According to r²SCAN, NaAlH3BP2O10 in C2/c has an EFG tensor eigenvalue Vzz for Na of 0.47 ×10²¹ V/m², an asymmetry parameter η of the Na EFG tensor of 0.40, a Na NQCC (absolute value) of 1.19 MHz, a highest-frequency Na NQR line of 0.609 MHz, an EFG tensor eigenvalue Vzz for Al of -0.88 ×10²¹ V/m² and an asymmetry parameter η of the Al EFG tensor of 0.54.

According to r²SCAN, CoMn2RuN4 in P1 has an EFG tensor eigenvalue Vzz for Co of -1.37 ×10²¹ V/m², an asymmetry parameter η of the Co EFG tensor of 0.47, a Co NQCC (absolute value) of 13.9 MHz, a highest-frequency Co NQR line of 2.92 MHz, an EFG tensor eigenvalue Vzz for Ru of 4.92 ×10²¹ V/m² and an asymmetry parameter η of the Ru EFG tensor of 0.87.

According to r2SCAN+rVV10, C10H10CdCl2N2S2 in C2/c has an EFG tensor eigenvalue Vzz for S of 19.5 ×10²¹ V/m², an asymmetry parameter η of the S EFG tensor of 0.17, a S NQCC (absolute value) of 32.7 MHz, a highest-frequency S NQR line of 16.4 MHz, an EFG tensor eigenvalue Vzz for Cl of 9.56 ×10²¹ V/m² and an asymmetry parameter η of the Cl EFG tensor of 0.36.

According to r²SCAN, Pt2ScO6 in P-31m has an EFG tensor eigenvalue Vzz for Sc of -0.39 ×10²¹ V/m², an asymmetry parameter η of the Sc EFG tensor of 0.00, a Sc NQCC (absolute value) of 2.08 MHz, a highest-frequency Sc NQR line of 0.447 MHz, an EFG tensor eigenvalue Vzz for O of -12.1 ×10²¹ V/m² and an asymmetry parameter η of the O EFG tensor of 0.37.

At the r2SCAN+U+rVV10 level, CdI2-type nickel(IV) oxide shows an EFG tensor eigenvalue Vzz for Ni of -2.05 ×10²¹ V/m², an asymmetry parameter η of the Ni EFG tensor of 0.00, a Ni NQCC (absolute value) of 8.03 MHz, a highest-frequency Ni NQR line of 4.01 MHz, an EFG tensor eigenvalue Vzz for O of -4.03 ×10²¹ V/m² and an asymmetry parameter η of the O EFG tensor of 0.00.

At the r2SCAN+U level, LaFeO2(O2) in P-1 shows an EFG tensor eigenvalue Vzz for La of 11.2 ×10²¹ V/m², an asymmetry parameter η of the La EFG tensor of 0.13, a La NQCC (absolute value) of 55.7 MHz, a highest-frequency La NQR line of 11.9 MHz, an EFG tensor eigenvalue Vzz for Fe of -8.95 ×10²¹ V/m² and an asymmetry parameter η of the Fe EFG tensor of 0.62.

At the r²SCAN level, RbBaScSi3O9 in P21/c shows an EFG tensor eigenvalue Vzz for Rb of 4.91 ×10²¹ V/m², an asymmetry parameter η of the Rb EFG tensor of 0.51, a Rb NQCC (absolute value) of 15.9 MHz, a highest-frequency Rb NQR line of 8.26 MHz, an EFG tensor eigenvalue Vzz for Ba of 17.5 ×10²¹ V/m² and an asymmetry parameter η of the Ba EFG tensor of 0.39.

According to r²SCAN, BaMg4AgIn2 in R-3m has an EFG tensor eigenvalue Vzz for In of 9.64 ×10²¹ V/m², an asymmetry parameter η of the In EFG tensor of 0.00, an In NQCC (absolute value) of 180 MHz and a highest-frequency In NQR line of 30.0 MHz.

At the r²SCAN level, NiSnSb in Pmn21 shows an EFG tensor eigenvalue Vzz for Ni of -2.41 ×10²¹ V/m², an asymmetry parameter η of the Ni EFG tensor of 0.62, a Ni NQCC (absolute value) of 9.45 MHz, a highest-frequency Ni NQR line of 5.02 MHz, an EFG tensor eigenvalue Vzz for Sn of -13.0 ×10²¹ V/m² and an asymmetry parameter η of the Sn EFG tensor of 0.11.

At the r2SCAN+rVV10 level, SnV4Te8 in F-43m shows an EFG tensor eigenvalue Vzz for V of -2.93 ×10²¹ V/m², an asymmetry parameter η of the V EFG tensor of 0.77, a V NQCC (absolute value) of 3.68 MHz and a highest-frequency V NQR line of 0.738 MHz.

At the r²SCAN level, Sr2Pd2Al in C2/c shows an EFG tensor eigenvalue Vzz for Sr of -6.17 ×10²¹ V/m², an asymmetry parameter η of the Sr EFG tensor of 0.99, a Sr NQCC (absolute value) of 45.5 MHz, a highest-frequency Sr NQR line of 6.94 MHz, an EFG tensor eigenvalue Vzz for Pd of 10.1 ×10²¹ V/m² and an asymmetry parameter η of the Pd EFG tensor of 0.93.

At the r²SCAN level, ZrMnCuSi2 in I-4m2 shows an EFG tensor eigenvalue Vzz for Si of -1.51 ×10²¹ V/m² and an asymmetry parameter η of the Si EFG tensor of 0.03.

According to r²SCAN, BaCa2Pd in Cmcm has an EFG tensor eigenvalue Vzz for Ba of -4.88 ×10²¹ V/m², an asymmetry parameter η of the Ba EFG tensor of 0.36, a Ba NQCC (absolute value) of 27.8 MHz, a highest-frequency Ba NQR line of 14.2 MHz, an EFG tensor eigenvalue Vzz for Ca of 0.88 ×10²¹ V/m² and an asymmetry parameter η of the Ca EFG tensor of 0.52.

At the r²SCAN level, La2Pd2Al in Immm shows an EFG tensor eigenvalue Vzz for La of 8.25 ×10²¹ V/m², an asymmetry parameter η of the La EFG tensor of 0.03, a La NQCC (absolute value) of 41.1 MHz, a highest-frequency La NQR line of 8.81 MHz, an EFG tensor eigenvalue Vzz for Pd of 15.8 ×10²¹ V/m² and an asymmetry parameter η of the Pd EFG tensor of 0.18.

According to r²SCAN, HfVGa in I4/mmm has an EFG tensor eigenvalue Vzz for Hf of -7.85 ×10²¹ V/m², an asymmetry parameter η of the Hf EFG tensor of 0.19, a Hf NQCC (absolute value) of 640 MHz, a highest-frequency Hf NQR line of 137 MHz, an EFG tensor eigenvalue Vzz for V of 3.41 ×10²¹ V/m² and an asymmetry parameter η of the V EFG tensor of 0.21.

According to r²SCAN, FeCo3Pt in P21/m has an EFG tensor eigenvalue Vzz for Fe of 1.38 ×10²¹ V/m² and an asymmetry parameter η of the Fe EFG tensor of 0.28.

According to r²SCAN, CuAg4S2 in R-3m has an EFG tensor eigenvalue Vzz for Cu of -2.29 ×10²¹ V/m², an asymmetry parameter η of the Cu EFG tensor of 0.00, a Cu NQCC (absolute value) of 12.2 MHz, a highest-frequency Cu NQR line of 6.09 MHz, an EFG tensor eigenvalue Vzz for S of 1.02 ×10²¹ V/m² and an asymmetry parameter η of the S EFG tensor of 0.00.

According to r2SCAN+rVV10, CsTl2In3Br6 in C2/m has an EFG tensor eigenvalue Vzz for Cs of -0.95 ×10²¹ V/m², an asymmetry parameter η of the Cs EFG tensor of 0.83, a Cs NQCC (absolute value) of 0.079 MHz, a highest-frequency Cs NQR line of 0.016 MHz, an EFG tensor eigenvalue Vzz for Tl of 1.49 ×10²¹ V/m² and an asymmetry parameter η of the Tl EFG tensor of 0.78.

At the r²SCAN level, Y2Rh4IrB4 in Fmmm shows an EFG tensor eigenvalue Vzz for Y of 7.20 ×10²¹ V/m², an asymmetry parameter η of the Y EFG tensor of 0.73, an EFG tensor eigenvalue Vzz for B of 0.88 ×10²¹ V/m², an asymmetry parameter η of the B EFG tensor of 1, a B NQCC (absolute value) of 0.861 MHz and a highest-frequency B NQR line of 0.496 MHz.

According to r²SCAN, ZrRu3Ga2 in P-3m1 has an EFG tensor eigenvalue Vzz for Zr of 2.58 ×10²¹ V/m², an asymmetry parameter η of the Zr EFG tensor of 0.00, a Zr NQCC (absolute value) of 11.0 MHz, a highest-frequency Zr NQR line of 3.29 MHz, an EFG tensor eigenvalue Vzz for Ga of -0.09 ×10²¹ V/m² and an asymmetry parameter η of the Ga EFG tensor of 0.00.

At the r²SCAN level, CaCoC2 in Cc shows an EFG tensor eigenvalue Vzz for Ca of -0.90 ×10²¹ V/m², an asymmetry parameter η of the Ca EFG tensor of 0.95, a Ca NQCC (absolute value) of 0.887 MHz, a highest-frequency Ca NQR line of 0.172 MHz, an EFG tensor eigenvalue Vzz for Co of 11.2 ×10²¹ V/m² and an asymmetry parameter η of the Co EFG tensor of 0.92.

According to r²SCAN, LiRhP in P4/nmm has an EFG tensor eigenvalue Vzz for Li of -0.09 ×10²¹ V/m², an asymmetry parameter η of the Li EFG tensor of 0.00, a Li NQCC (absolute value) of 0.083 MHz, a highest-frequency Li NQR line of 0.042 MHz, an EFG tensor eigenvalue Vzz for Rh of 2.47 ×10²¹ V/m² and an asymmetry parameter η of the Rh EFG tensor of 0.00.

According to r²SCAN, Y7GeS5 in Cmcm has an EFG tensor eigenvalue Vzz for Ge of -8.46 ×10²¹ V/m², an asymmetry parameter η of the Ge EFG tensor of 0.81, a Ge NQCC (absolute value) of 40.1 MHz and a highest-frequency Ge NQR line of 6.31 MHz.

At the r2SCAN+U+rVV10 level, Ba2MnCl6 in P21/c shows an EFG tensor eigenvalue Vzz for Ba of 3.73 ×10²¹ V/m², an asymmetry parameter η of the Ba EFG tensor of 0.83, a Ba NQCC (absolute value) of 21.3 MHz, a highest-frequency Ba NQR line of 11.8 MHz, an EFG tensor eigenvalue Vzz for Mn of 2.28 ×10²¹ V/m² and an asymmetry parameter η of the Mn EFG tensor of 0.78.

At the r²SCAN level, NaCdVO4 in Cmcm shows an EFG tensor eigenvalue Vzz for Na of -1.68 ×10²¹ V/m², an asymmetry parameter η of the Na EFG tensor of 0.51, a Na NQCC (absolute value) of 4.21 MHz, a highest-frequency Na NQR line of 2.20 MHz, an EFG tensor eigenvalue Vzz for Cd of 4.68 ×10²¹ V/m² and an asymmetry parameter η of the Cd EFG tensor of 0.75.

At the r2SCAN+U level, ferrous dithionate (FeS2O6) in P-1 shows an EFG tensor eigenvalue Vzz for Fe of 17.8 ×10²¹ V/m² and an asymmetry parameter η of the Fe EFG tensor of 0.02.

According to r²SCAN, Ba6Pd2Ag in P-31m has an EFG tensor eigenvalue Vzz for Ba of -6.11 ×10²¹ V/m², an asymmetry parameter η of the Ba EFG tensor of 0.90, a Ba NQCC (absolute value) of 34.9 MHz, a highest-frequency Ba NQR line of 19.7 MHz, an EFG tensor eigenvalue Vzz for Pd of -0.44 ×10²¹ V/m² and an asymmetry parameter η of the Pd EFG tensor of 0.00.

At the r2SCAN+rVV10 level, CaLa2Y3Te6 in C2/m shows an EFG tensor eigenvalue Vzz for Ca of -0.14 ×10²¹ V/m², an asymmetry parameter η of the Ca EFG tensor of 0.00, a Ca NQCC (absolute value) of 0.135 MHz, a highest-frequency Ca NQR line of 0.029 MHz, an EFG tensor eigenvalue Vzz for La of 0.58 ×10²¹ V/m² and an asymmetry parameter η of the La EFG tensor of 0.02.

According to r²SCAN, Y3Mg3CuAuGa in P-6 has an EFG tensor eigenvalue Vzz for Cu of 1.36 ×10²¹ V/m², an asymmetry parameter η of the Cu EFG tensor of 0.00, a Cu NQCC (absolute value) of 7.22 MHz, a highest-frequency Cu NQR line of 3.61 MHz, an EFG tensor eigenvalue Vzz for Ga of 2.54 ×10²¹ V/m² and an asymmetry parameter η of the Ga EFG tensor of 0.00.

According to r²SCAN, Cu7Ag in Fm-3m has an EFG tensor eigenvalue Vzz for Ag of 0.00 ×10²¹ V/m².

At the r²SCAN level, Ni2Sn3 in P63/mmc shows an EFG tensor eigenvalue Vzz for Ni of -1.90 ×10²¹ V/m², an asymmetry parameter η of the Ni EFG tensor of 0.00, a Ni NQCC (absolute value) of 7.45 MHz and a highest-frequency Ni NQR line of 3.72 MHz.

At the r²SCAN level, RhPTe in P213 shows an EFG tensor eigenvalue Vzz for Rh of -4.23 ×10²¹ V/m², an asymmetry parameter η of the Rh EFG tensor of 0.00, an EFG tensor eigenvalue Vzz for P of 7.37 ×10²¹ V/m², an asymmetry parameter η of the P EFG tensor of 0.00, an EFG tensor eigenvalue Vzz for Te of 22.8 ×10²¹ V/m² and an asymmetry parameter η of the Te EFG tensor of 0.00.